First-principles data

[r²SCAN] AlAs (F-43m) with 6.25% of the As atoms replaced by S (1.4×10²¹ cm⁻³), host at its undoped r2SCAN lattice constants, with an ordered array of neutral impurities (remark: not checked against measurements): Δ(EF − E_CBM) on switching on spin-orbit coupling for the pristine host in the rigid-band approximation (RBA) at the same n-type carrier density = 0.000 eV
[r²SCAN] rutile GeO2 (P42/mnm) with Ta at 4.17% of the Ge positions and a dopant density of 1.5 × 10²¹ /cm³, host at its undoped r2SCAN lattice constants, with an ordered array of neutral impurities (remark: not checked against measurements; dopant states pin the Fermi level, so the carrier count is an estimate): Δ(EF − E_CBM) on switching on spin-orbit coupling for the pristine host in the rigid-band approximation (RBA) at the same n-type carrier density = 0.000 eV
[r²SCAN] ZnTe (F-43m) with 6.25% of the Te atoms replaced by I (1.1×10²¹ cm⁻³), host at its undoped r2SCAN+rVV10 lattice constants, with regularly spaced neutral dopants (remark: not checked against measurements): Δ(EF − E_CBM) on switching on spin-orbit coupling for the pristine host in the rigid-band approximation (RBA) at the same n-type carrier density = -0.004 eV
[r²SCAN] InSb (F-43m) with S on 1.56% of the Sb sites (2.3×10²⁰ cm⁻³), periodic array of neutral dopants, at the undoped r2SCAN+rVV10 lattice (remark: not checked against measurements): Δ(EF − E_CBM) on switching on spin-orbit coupling for the pristine host in the rigid-band approximation (RBA) at the same n-type carrier density = -0.123 eV
[r²SCAN] ZnSe (F-43m) with Cl on 3.12% of the Se sites (6.9×10²⁰ cm⁻³), periodic array of neutral dopants, at the undoped r2SCAN lattice (remark: not checked against measurements): Δ(EF − E_CBM) on switching on spin-orbit coupling for the pristine host in the rigid-band approximation (RBA) at the same n-type carrier density = 0.002 eV
[r²SCAN] As-site-doped AlAs (F-43m) with 6.8×10²⁰ Se atoms per cm³ (3.12% of that sublattice), host at its undoped r2SCAN lattice constants, with an ordered array of neutral impurities (remark: not checked against measurements): Δ(EF − E_CBM) on switching on spin-orbit coupling for the pristine host in the rigid-band approximation (RBA) at the same n-type carrier density = 0.000 eV
[r2SCAN on r2SCAN+rVV10 geometries] γ-InSe (R3m) with 2 % of the In atoms substituted by Si, i.e. 3.4×10²⁰ Si per cm³, bulk layered crystal, periodic array of neutral dopants, site beside 3 Se and 1 In (in its layer's lower half, along z), at the undoped r2SCAN+rVV10 lattice, site symmetry 3m (remark: not checked against measurements; another form is close in energy, and other methods may prefer it): Δ(EF − E_CBM) on switching on spin-orbit coupling for the pristine host in the rigid-band approximation (RBA) at the same n-type carrier density = -0.003 eV
[r²SCAN] Nb-doped MgZnO2 (Pmc2₁), 12.5% Nb_Mg, 2.6×10²¹ cm⁻³, periodically doped ordered alloy, neutral impurities, r2SCAN cell parameters from before doping (remark: not checked against measurements): Δ(EF − E_CBM) on switching on spin-orbit coupling for the pristine host in the rigid-band approximation (RBA) at the same n-type carrier density = -0.001 eV
[r²SCAN] anatase TiO2 (I41/amd) containing 4.6×10²⁰ cm⁻³ substitutional Sb on Ti sites (1.56% site fraction), host at its undoped r2SCAN lattice constants, with an ordered array of neutral impurities (remark: not checked against measurements): Δ(EF − E_CBM) on switching on spin-orbit coupling for the pristine host in the rigid-band approximation (RBA) at the same n-type carrier density = 0.000 eV
[r²SCAN] MgZnO2 (Pmc2₁) with Al replacing 3.12% of the Mg atoms, a dopant density of 6.6×10²⁰ cm⁻³, periodically doped ordered alloy, neutral impurities, r2SCAN cell parameters from before doping (remark: not checked against measurements): Δ(EF − E_CBM) on switching on spin-orbit coupling for the pristine host in the rigid-band approximation (RBA) at the same n-type carrier density = 0.000 eV
[r²SCAN] Sb-site-doped InSb (F-43m) with 2.3×10²⁰ Se atoms per cm³ (1.56% of that sublattice), host at its undoped r2SCAN+rVV10 lattice constants, with regularly spaced neutral dopants (remark: not checked against measurements): Δ(EF − E_CBM) on switching on spin-orbit coupling for the pristine host in the rigid-band approximation (RBA) at the same n-type carrier density = -0.123 eV
[r²SCAN] In-site-doped InSb (F-43m) with 4.5×10²⁰ Cd atoms per cm³ (3.12% of that sublattice), host at its undoped r2SCAN+rVV10 lattice constants, with regularly spaced neutral dopants (remark: not checked against measurements): change in the Fermi level's distance below the VBM on including SOC (rigid bands of the undoped host holding as many holes) = 0.161 eV